With transition-state theory on HSE06-D3(BJ)//r²SCAN+rVV10, we obtain for the reaction Ru(tmm)(CO)3 → Ru(tmm)(CO)2* + CO (Ru(tmm)(CO)3 = tricarbonyl(trimethylenemethane)ruthenium) at a full inhibitor layer of pivalic acid (bound by tBuCOOH + OH* → C5H9O2* + H2O; 0.7 per nm²) on SiOCH, modeled as methylated amorphous SiO₂ with 2.8 Si-CH₃ and 1.4 OH per nm² (surface cell area 1.45 nm², p = 10 Pa) (remark: not checked against measurements; a spectator ligand has slipped on or left its metal; from a constrained structure, not a true saddle; one patch of a glass that a learned potential made; the constraint may raise the top; the slab may have a lower form; the true top may be higher; with estimated vibrations) a log10 of the net rate per site in s⁻¹, ignoring competing reactions (150 °C) of -22.4, a log10 of the net rate per site in s⁻¹, ignoring competing reactions (250 °C) of -18.2 and a log10 of the net rate per site in s⁻¹, ignoring competing reactions (350 °C) of -15.4.

With transition-state theory on rev-vdW-DF2//r²SCAN+rVV10, we obtain for tricarbonyl(trimethylenemethane)ruthenium adsorbed on a full inhibitor layer of (dimethylamino)trimethylsilane (bound by SiMe3(NMe2) + H* → SiC3H9* + C2H7N; 2.7 per nm²) on a-Al₂O₃ with a surface OH coverage of 7.2 per nm² (1.11 nm² of surface per supercell) (remark: not checked against measurements; one patch of a glass that a learned potential made; the slab has a lower form; with estimated vibrations) a log10 of the rate constant of molecular desorption in s⁻¹ (150 °C) of 12.1.

Calculations on the aqueous reaction H2O2 + GeH(OH)(GeH3)2 → H2O + GeH(OOH)(GeH3)2 (undissociated molecules at 1 mol/L in pure water, no explicit solvent) with ωB97M-V/SMD//B3LYP-D4 (remark: checked against only a few measurements) yield a Gibbs energy of reaction at 25 °C of 4.1 kJ/mol and an electronic energy of reaction of -8.0 kJ/mol.

With CCSD(T) with measured sublimation enthalpies, we obtain for the reaction Ru(PhEt)(chd)(g) + 16 N2O(g) → Ru(s) + C6H6(g) + 8 CO2(g) + 6 H2(g) + 16 N2(g) (PhEt: ethylbenzene, chd: 1,3-cyclohexadiene) a reaction enthalpy at 298 K of -47.83 eV.

With r2SCAN meta-GGA, we obtain for an O atom (bonded to 2 In and 1 Ga at 1.86 to 2.10 Å) in amorphous indium gallium zinc oxide with an atomic ratio of In:Ga:Zn = 4:1:1 (defect-free, melt-quenched sample 3) (remark: such values missed their lab check; a learned potential made the glass) a quadrupole coupling C_Q of ¹⁷O of 4.56 MHz and a field-gradient asymmetry η of 0.17.

Calculations on an O atom (neighbours Ga at 1.84 Å (which has 4 O), Zn at 1.95 Å (4 O), Ga at 1.96 Å (5 O); 2.96 Å from the defect) at an O vacancy (charge 0; the missing O was bonded to 1 In, 1 Ga and 2 Zn; nearest metals In at 1.4 Å, Zn at 1.8 Å, Zn at 2.6 Å, Ga at 3.0 Å and Ga at 3.6 Å) in amorphous indium gallium zinc oxide with an atomic ratio of In:Ga:Zn = 3:1:2 with r²SCAN ΔSCF (remark: not checked against measurements; a learned potential made the glass) yield a core-level O 1s binding-energy shift (relative to its element's mean in the defect-free film) of 0.25 eV.

With r²SCAN+rVV10, we obtain for Hf-doped SrTiO₃ perovskite (1 Hf replacing Ti per 4 f.u.) (coherent epitaxial (110) film on SrRuO₃ substrate, space group P1, axes apc ≤ bpc) (remark: not checked against measurements; for one orientation of the dopants; the cell is polar, so this may be a frozen ferroelectric's response; omits the quantum motion that keeps real SrTiO3 non-polar; includes local shifts around the defects) an ionic polarization from formal charges of 9.6 μC/cm².

With HSE06 + Boltzmann transport with a constant mean free path, we obtain for Hf₅Sn₃ [#193] (r2SCAN-relaxed structure) (remark: the same calculation in r2SCAN missed its lab check) an apparent carrier density from the size of the mean Hall coefficient at 295 K of 1.34 ×10²² cm⁻³ and a Hall mobility at 295 K per nm of mean free path of 1.67 cm²/(V s).

Calculations on SiC adsorbed on Si-terminated tetragonal WSi2(112) with r²SCAN+rVV10//rev-vdW-DF2 (remark: the same calculation in rev-vdW-DF2 missed its lab check; the surface itself rearranges) yield a formation energy (against CH4(g), SiH4(g) and H2(g)) of 1.51 eV.

Calculations on a surface Cu atom (bonded to 9 Cu, and to Si of the adsorbate; level with the adsorbate-free surface's top heavy atom; Cu-Cu 2.48 to 2.56 Å, Cu-adsorbate Si 2.53 Å; one of 2 alike) beside reacted Si2H6 (split into 2 × SiH3 (on Cu)) on bare Cu(111) (coverage 1.14 per nm²) with r²SCAN ΔSCF on r²SCAN+rVV10 geometries (remark: its lab check passed, but had no case like this; other products may be lower) yield a core-level Cu 2p3/2 binding energy (from the Fermi level, calibrated to one measured line) of 932.75 eV, a core-level Cu 2p3/2 binding-energy shift (relative to the substrate's own line) of -0.05 eV, an initial-state part of the Cu 2p3/2 shift (relative to the substrate's own line) of -0.18 eV and a final-state (screening) part of the Cu 2p3/2 shift (relative to the substrate's own line) of 0.13 eV.

Calculations on N solute at the CSL-matched Mo(110)‖Ru(0001) interface (interfacial solute density of one atom per 1.05 nm², 15:16 surface cells in coincidence at 24.7°, ruthenium layer strained by 3% and 0.9%) with r2SCAN meta-GGA (remark: not checked against measurements; an idealized interface, with no sites tried inside the Ru) yield a segregation energy from an interstitial site in bulk Mo (negative if bound) (most stable site) of -0.88 eV.

Calculations on w-Zn₀.₆₇Mg₀.₃₃O with 2.08% Ce and 2.08% compensating vacancies on the cation sublattice (cell and ions relaxed to zero stress, single Zn₃₀Mg₁₆CeO₄₈ SQS cell) with r²SCAN+rVV10 yield a mean Born effective charge of O (perpendicular to c) of -1.99 e and a mean Born effective charge of O (along c) of -2.06 e.

Calculations on gaseous TiEt with PBE0-D3(BJ) (remark: a ground state's spin is unsure) yield a dipole moment of 1.61 D, a HOMO energy of -4.56 eV, a calculated HOMO-LUMO gap of 3.04 eV, a zero-point energy of 162.7 kJ/mol, a standard entropy at 298 K of 309 J/(mol K) and a harmonic wavenumber of the strongest infrared band of 3010 cm-1.

With r2SCAN meta-GGA, we obtain for a Zn atom (neighbours O at 1.92, 1.95, 1.98 and 1.99 Å; nearest metal Ga at 2.86 Å; 4.09 Å from the defect) at an O vacancy holding one H (charge 0; as H on metal; the missing O was bonded to 3 Ga; nearest metals Ga at 1.7 Å, Ga at 2.0 Å, Ga at 2.1 Å, Ga at 3.4 Å and Ga at 3.6 Å) in amorphous In-Ga-Zn oxide (In:Ga:Zn = 1:3:2) (remark: not checked against measurements; a learned potential made the glass; the isotropic part lacks core polarization; this form is never the stable one in HSE06) an isotropic ⁶⁷Zn hyperfine coupling of 14.9 MHz, a principal ⁶⁷Zn hyperfine value (smallest in size) of 14.1 MHz, a principal ⁶⁷Zn hyperfine value (middle in size) of 14.4 MHz and a principal ⁶⁷Zn hyperfine value (largest in size) of 16.2 MHz.

Calculations on the gas-phase dissociative ionization e⁻ + Mg(NH2)2 → Mg(NH2)⁺ + NH2 + 2 e⁻ with ωB97M-V//ωB97X-D3(BJ) (remark: not checked against measurements) yield a thermochemical threshold energy at 0 K of 10.66 eV.

Calculations on the gas-phase protolysis Rh(Me-amd)(CO)2 + HCl → RhCl(CO)2 + HMe-amd (HMe-amd: N,N'-dimethylacetamidine, Me-amd: N,N'-dimethylacetamidinate) with ωB97X-D3(BJ) yield a reaction entropy at 298 K and 1 bar of 44.7 J/(mol K) and a zero-point contribution to the reaction enthalpy of 11.7 kJ/mol.

Calculations on the solution-phase reaction H₃PO₄ + Ge(OH)₄ → H₂O + P(O)(OH)₂(OGe(OH)₃) with water as the solvent (undissociated solutes at 1 mol L⁻¹ in pure water, no explicit solvent molecules) with PBE0-D3(BJ)/SMD//B3LYP-D4 (remark: checked against only a few measurements) yield a Gibbs energy of reaction at 25 °C of 5.7 kJ/mol.

Calculations on a C atom (bonded to O and 2 C, and to Si of the surface) of intact adsorbed acetone on bare Si(100) slab with p(2×2) dimer buckling (at a coverage of 0.85/nm²) with HSE06 ΔSCF on r²SCAN+rVV10 geometries yield a core-level C 1s binding energy (from the vacuum level of the adsorbate-free surface, calibrated to one measured line) of 290.51 eV.

With a mean-field microkinetic model on RPBE//rev-vdW-DF2 (worse than guessing on published processes), we obtain for thermal ALD of CuAl2 on Al-terminated θ-CuAl2(001) from Cu(hfac)2, then Al(CH3)3, then H2 (doses: 10 Pa for 2 s then 100 Pa for 10 s then 100 Pa for 10 s, with 5 s purges, hfac: hexafluoroacetylacetonate) (remark: this model missed its lab check; the precursor already loosens a ligand as it lands; the model has no sink for the precursor's carbon, so any that stays limits growth; saturation is unsure, as dense layers rebuild the surface; no growth of CuAl2, with solid Al2O3 favoured; that may be false, as this functional puts deposition too far uphill) a net Al growth per cycle (100 °C) of 0.00 atoms/nm² and a net Cu growth per cycle (100 °C) of 0.00 atoms/nm².

Calculations on gaseous Rh(CO)⁺ (triplet, cation of: carbonylrhodium) with ωB97X-D3(BJ) yield a Rh-C distance of 1.983 Å.

With a collision-limit estimate on CCSD(T)//PBE0-D3(BJ), we obtain for the gas-phase reaction AgCl(PH3) → AgCl + PH3 (remark: not checked against measurements) a log10 of an upper bound on the high-pressure rate constant in s⁻¹ (200 °C) of 2.6, a log10 of an upper bound on the high-pressure rate constant in s⁻¹ (300 °C) of 5.1 and a log10 of an upper bound on the high-pressure rate constant in s⁻¹ (400 °C) of 6.9.

With HSE06 on r²SCAN geometries, we obtain for an O atom (bonded to 2 Ga and 1 Zn; 2.93 Å from the defect) at interstitial H (charge -1; as H on metal; nearest metals Ga at 1.6 Å, Zn at 3.1 Å, Zn at 3.2 Å, Ga at 3.2 Å and Zn at 3.3 Å) in a-InGaZnO₄ at a low density of 5.24 g/cm³ (remark: such values missed their lab check; a learned potential made the glass; usually not the lowest form at this charge) a quadrupole coupling C_Q of ¹⁷O of 4.23 MHz.

Calculations on Ga-site Rh in gallium nitride (μ_tot(q = +1) = 1 μB, μ_tot(q = 0) = 2 μB) with HSE06 hybrid DFT (remark: such barriers missed their lab check, and real ones can be far lower) yield a Marcus capture barrier (electron capture at charge +1) of 0.57 eV and a Marcus capture barrier (hole capture at charge 0) of 0.28 eV.

With RPBE, we obtain for Si_2O≡Si dangling bond near the Si(001)/Al₂O₃ interface (0.6 Å into the Si from interface 1, the upper (001) face of Si against Al2O3, total charge 0, reaction: Si• + HF → Si-F + H) (remark: one path at one site in one model; a route with other bond changes is lower; the released atom ends up bonded, not free; not checked against measurements) a forward barrier of 1.30 eV and a reverse barrier of 1.47 eV.